Calculated properties

antipolar Pbca polymorph of Hf₀.₅Zr₀.₅O₂ co-substituted with aluminum (6.25% of metal sites) and silicon (3.12% of metal sites) and compensated by oxygen vacancies (1.56% of oxygen sites), zero stress, one Zr₁₅Hf₁₄Al₂SiO₆₃ special quasirandom structure (SQS) by r2SCAN+rVV10 => effective coordination number of Al 5.7, mean bond length of Al 1.963 Å, effective coordination number of Hf 6.6, mean bond length of Hf 2.123 Å, effective coordination number of Zr 6.7, mean bond length of Zr 2.141 Å
gas-phase protolysis RuCp2 + HCOOH → Ru(HCOO)Cp + CpH by transition-state theory with Eckart tunneling on PBE0-D3(BJ)//ωB97X-D3(BJ) (remark: the same calculation in ωB97M-V missed its lab check on rates) => log10 of the rate constant in cm³ molecule⁻¹ s⁻¹ (100 °C, high-pressure limit) -39.6, log10 of the rate constant in cm³ molecule⁻¹ s⁻¹ (200 °C, high-pressure limit) -34.1, log10 of the rate constant in cm³ molecule⁻¹ s⁻¹ (300 °C, high-pressure limit) -30.5, log10 of the rate constant in cm³ molecule⁻¹ s⁻¹ (400 °C, high-pressure limit) -27.9
monoclinic HfO₂, H-on-O substitution (H_O), 4e Wyckoff site, 3 Hf + 1 O neighbours, mean distance 2.19 Å, chemical potentials set to the elemental phases by rev-vdW-DF2 with HSE06 band edges (remark: not checked against measurements) => formation energy with Fermi level in mid gap 4.05 eV, most stable charge with Fermi level in mid gap 1 e
atomic O adsorbed on TiN(111), with a full layer of F in the places of the next N, adsorbate surface density 1.08 × 10¹⁸ m⁻² by r2SCAN+rVV10 (remark: an idealized termination; a bond of the surface opens) => shortest bond from adsorbate O to surface Ti 1.93 Å
an isolated pair of neutral Ga and Sn atoms, lowest electronic state found by scalar-relativistic r2SCAN => highest occupied orbital energy (0.3 Å apart) -4.54 eV, highest occupied orbital energy (0.35 Å apart) -2.78 eV, highest occupied orbital energy (0.4 Å apart) -4.94 eV, highest occupied orbital energy (0.45 Å apart) -1.04 eV, highest occupied orbital energy (0.5 Å apart) -2.37 eV, highest occupied orbital energy (0.6 Å apart) -2.36 eV
V_O in a-InGaZnO₄ (cooling rate 3 K/ps), sample-averaged, EF = CBM, ½O₂ reference by HISS (remark: a learned potential made the glass; not checked against measurements) => formation energy at the most stable site (charge +2) 3.07 eV, formation energy at the most stable site (charge 0) 2.96 eV
GaF₃ + HCOOH → Ga(HCOO)F₂ + HF (gas-phase protonolysis) by PW6B95-D3(BJ)//ωB97X-D3(BJ) (remark: the same calculation in ωB97M-V missed its lab check on activation energies; the saddle lies below the separated products) => activation enthalpy at 298 K (from separated reactants, singlet path) -60.5 kJ/mol
the reaction SiCH3* + H* → CH4* + Si* on Ru/Si-terminated CsCl-type RuSi(110) by r2SCAN+rVV10//rev-vdW-DF2 (remark: the same calculation in rev-vdW-DF2 missed its lab check) => activation barrier from the separately adsorbed reactants 2.65 eV
β-ZrF₄(100) with one extra ZrF₄ unit, reaction Zr* + 4 F* + 4 Hhfac(g) → Zr(hfac)4(g) + 4 HF(g) at the added Zr atom (originally bonded to 6 F), A = 1.54 nm² per surface cell by RPBE//r2SCAN+rVV10 (remark: r2SCAN+rVV10 missed its lab check on which materials etch) => overall reaction energy per atom removed 1.20 eV
amorphous SiO2 with 4.1 OH per nm², reaction OH* + toluidine → C7H8N* + H2O (toluidine = p-toluidine), 1.45 nm² cell, gas at 10 Pa by transition-state theory on r2SCAN+rVV10 (remark: not checked against measurements; one patch of a glass that a learned potential made; the slab has a lower form) => Arrhenius activation energy of desorption of the gaseous product (250 °C) 0.43 eV, log10 of the prefactor of desorption of the gaseous product in s⁻¹ (250 °C) 15.6, log10 of the rate constant of desorption of the gaseous product in s⁻¹ (250 °C) 11.5
HCO on CO/Ru(0001) at a precoverage of 9.8 CO/nm², lateral cell area: 1.02 nm² by r2SCAN+rVV10//rev-vdW-DF2 (remark: the same calculation in rev-vdW-DF2 missed its lab check on clean surfaces; an adsorbed state may be short-lived) => change in adsorption energy from the clean surface (positive if weaker) 0.26 eV
phosphosilicate glass with one P to eight Si (modelled as Si32P4O74), reaction Si-O + HCl → Si-Cl + H-O of one molecule with one Si-O bond, at one 1.63 Å bond picked for a low transition state, with the attacked Si bonded to 4 O, and the leaving O to 2 Si at an angle of 137° to the bond, with the molecule beside it, before it reacts by r2SCAN+rVV10 (remark: the glass is a bond-switching model) => Bader charge of the attacked Si 3.27 e, Bader charge of the leaving O -1.63 e, Bader charge of the molecule's Cl -0.37 e, Bader charge of the transferred H 0.36 e
theta-Al2O3 (space group C2/m), vacancy of Al next to a vacancy of O, charge -2, spin 1/2, on the Al site with 4 O at a mean 1.77 Å and the O site with 3 Al at a mean 1.83 Å, about Cs symmetry, nucleus: O with 3 Al at 1.77 to 1.89 Å, 1.86 Å from the atom with the most spin, mean of 2 alike by DD-PBE0 on HSE06 geometries => isotropic ¹⁷O hyperfine coupling a -17.7 MHz, axial ¹⁷O hyperfine coupling b (A∥ = a + 2b) -2.18 MHz, quadrupole coupling eQVzz/h of ¹⁷O 3.33 MHz, net spin on the atom (in its Voronoi cell) 0.018 electrons
wurtzite Al0.75Sc0.25N with Y on 8.33% of the cation sites, (0001) film at -2% biaxial strain, one quasi-random Al32Sc12Y4N48 cell by r2SCAN+rVV10 => volume per cation site 23.06 Å³, c/a ratio 1.598, mean internal parameter u 0.3854, mean in-plane stress (positive if tensile) -6.4 GPa
CH3O adsorbed on N-terminated ε-TaN(10-11) by r2SCAN+rVV10//rev-vdW-DF2 (remark: the same calculation in rev-vdW-DF2 missed its lab check) => formation energy (against CH4(g), H2O(g) and H2(g)) -1.23 eV
gas-phase dissociative ionization e⁻ + Ru(CO)3(py) → Ru(CO)3⁺ + pyridine + 2 e⁻, py: pyridine by B2GP-PLYP-D3(BJ)//ωB97X-D3(BJ) (remark: not checked against measurements) => thermochemical threshold energy at 0 K 9.62 eV
a-In-Zn-O (cation ratio In:Zn = 1:3), Zn atom (neighbours O at 1.93, 2.00, 2.03 and 2.08 Å; nearest metal Zn at 2.78 Å; 2.78 Å from the defect) at interstitial H (charge +1; as a hydroxyl; nearest metals Zn at 2.3 Å, In at 2.5 Å, Zn at 2.7 Å, Zn at 2.7 Å and Zn at 2.8 Å) by r2SCAN ΔSCF (remark: not checked against measurements; a learned potential made the glass; includes a lasting rearrangement of the glass; without the cell's charged background, about 0.2 eV higher per unit of positive charge) => core-level Zn 2p binding-energy shift (relative to its element's mean in the defect-free film) -0.10 eV
amorphous Al2O3 on amorphous InGaZnO4, In atom (bonded to 5 O at 2.12 to 2.35 Å and 1 N at 2.26 Å; bonded to the added N; 1.0 Å into the amorphous InGaZnO4 from the interface) at an O vacancy with added NH (charge +2; 1.4 Å into the amorphous InGaZnO4 from the interface) in a stack by PBEsol ΔSCF on HSE06 geometries (remark: atoms' shifts narrowly missed their lab check; one small model of the interface; includes a wider rearrangement of the stack; the passivant doesn't stay bonded at the defect) => core-level In 3d binding-energy shift (relative to the mean line inside the amorphous InGaZnO4 without the defect) 0.14 eV, initial-state part of the In 3d shift (relative to the mean line inside the amorphous InGaZnO4 without the defect) 0.05 eV, final-state (screening) part of the In 3d shift (relative to the mean line inside the amorphous InGaZnO4 without the defect) 0.09 eV
HCO* → CH* + O* on the Al-terminated RuAl(100) surface by RPBE//rev-vdW-DF2 (remark: not checked against measurements) => reaction energy (each species adsorbed separately) -0.57 eV
gaseous C5F12, name: perfluoropentane by B2GP-PLYP-D3(BJ)//ωB97X-D3(BJ) => vertical ionization energy 12.67 eV, adiabatic ionization energy 11.90 eV
clean Si(001)-2×1, reaction SiH3CH3(g) → SiH2CH3* + H* (dissociative adsorption; SiH2CH3 goes to the Ge atom and H to the Si atom) at the two atoms of one dimer (bare Si and bare Ge), 2.36 nm² cell by transition-state theory on HSE06-D3(BJ)//r2SCAN+rVV10 (remark: r2SCAN+rVV10 missed its lab check on barriers) => log10 of the rate constant of crossing the barrier in s⁻¹ (from the adsorbed state, 800 °C) 10.2, log10 of the rate constant of crossing the barrier in s⁻¹ (from the adsorbed state, 1000 °C) 10.5
appearance of Pb⁺ from gas-phase PbO under electron impact (co-products: O + 2 e⁻) by B2GP-PLYP-D3(BJ)//ωB97X-D3(BJ) (remark: not checked against measurements) => thermochemical threshold energy at 0 K 11.19 eV
Mn substituting for Ti at the (011) twin boundary in C54 TiSi2, 0.88 solute atoms per nm², with a the shortest axis and c the longest by DFT-r2SCAN (remark: the solute's site lies off the boundary plane) => shortest Mn-Si distance 2.43 Å, Bader charge of the Mn solute 0.33 e, expansion normal to the boundary, relative to the clean one -0.02 Å
rutile GeO₂ (space group No. 136), O monovacancy (V_O), charge 0, atom: O with 3 Ge at 1.81 to 1.89 Å, 3.9 Å from the defect by r2SCAN ΔSCF (remark: such values missed their lab check) => core-level O 1s binding-energy shift (relative to the perfect crystal) 0.42 eV, initial-state part of the O 1s shift (relative to the perfect crystal) 0.32 eV, final-state (screening) part of the O 1s shift (relative to the perfect crystal) 0.10 eV
H₂ adsorbed on the clean Pt(111) surface, coverage 0.94 per nm², reacted: split into 2 × H (on Pt), 1 H-H bond opened by r2SCAN+rVV10 (remark: this method missed its lab check; other products may be lower) => reactive adsorption energy from the gas (negative if exothermic) -1.14 eV
gas-phase dissociation SnMe3(NH2)⁺ → SnMe2(NH2)⁺ + CH3 by ωB97M-V//ωB97X-D3(BJ) (remark: not checked against measurements) => dissociation energy at 0 K 0.88 eV
CaCuIn₂ intermetallic (space group No. 63), geometry optimized at the r²SCAN level, axis convention a < c < b by DFT-r2SCAN => ballistic conductance per area (across the (001) plane) 0.356 ×10¹⁵ S/m², ballistic conductance per area (across the (100) plane) 0.420 ×10¹⁵ S/m², ballistic conductance per area (across the (010) plane) 0.331 ×10¹⁵ S/m², ballistic conductance per area (across the (110) plane) 0.420 ×10¹⁵ S/m², ballistic conductance per area (across the (101) plane) 0.413 ×10¹⁵ S/m², ballistic conductance per area (across the (011) plane) 0.367 ×10¹⁵ S/m²
Cu substituting for Al at the Σ3 (112)[1-10] symmetric tilt grain boundary in CsCl-type IrAl, one solute atom per 0.88 nm² by RPBE (remark: not checked against measurements) => Rice-Wang change in the work of separation per solute atom (negative if embrittling) (solute at its most stable site on either fracture surface) 0.76 eV
monoclinic Ga₂O₃, La-on-Ga substitution (La_Ga), oct. Ga site, charge state 0 by DFT-r2SCAN => distance from La to O (the 5th to 6th nearest O) 2.45 Å, stretching force constant between La and O (the 5th to 6th nearest O) 3.5 eV/Å²
a-Ga-Zn-O (cation ratio Ga:Zn = 1:2), Zn atom (bonded to 4 O; 3.70 Å from the defect) at an O vacancy (charge 0; the missing O was bonded to 2 Ga and 2 Zn; nearest metals Ga at 1.6 Å, Ga at 1.7 Å, Zn at 2.6 Å, Zn at 2.8 Å and Zn at 3.3 Å) by DFT-r2SCAN (remark: such values missed their lab check; a learned potential made the glass; includes a lasting rearrangement of the glass) => quadrupole coupling C_Q of ⁶⁷Zn 22.6 MHz, field-gradient asymmetry η 0.46
the reaction Ir(CH2CHCH2)3* + H* → Ir(CH2CHCH2)2* + CH3CHCH2* on Si-terminated IrSi(011) (axes b < a < c) by harmonic transition-state theory on optB88-vdW//rev-vdW-DF2 (remark: the same calculation in rev-vdW-DF2 missed its lab check on barriers; DFT didn't follow the whole path) => log10 of the forward rate constant in s⁻¹ (200 °C, per site at unit coverages) 3.4, log10 of the forward rate constant in s⁻¹ (300 °C, per site at unit coverages) 5.2, log10 of the forward rate constant in s⁻¹ (400 °C, per site at unit coverages) 6.4, log10 of the backward rate constant in s⁻¹ (300 °C, per site at unit coverages) -6.3
Mo(110) with 3.6×10¹⁴ Cl/cm² on its terrace, etch step *MoCl2 + *Cl → MoCl3(g) (the Mo is an adatom, and takes Cl from the terrace), A = 1.12 nm² per surface cell by rev-vdW-DF2//r2SCAN+rVV10 (remark: not checked against measurements; other bonds change too; the open-shell product is less sure) => reaction energy (to the separated products) 6.10 eV, desorption energy of the gaseous product 4.97 eV, desorption energy of the gaseous product (from its lowest adsorbed form found) 5.14 eV